DFT results

| Crystal | Case | Functional | Remark | ¹⁷O quadrupole coupling constant (C_Q) [MHz] |
|---|---|---|---|---|
| low-density a-InGaZnO$_4$ (ρ = 5.53 g/cm³) | O atom (bonded to 2 Ga and 2 Zn at 1.86 to 2.24 Å), no defects, quench #6 | r2SCAN with semicore states | such values missed their lab check; a learned potential made the glass | -2.11 |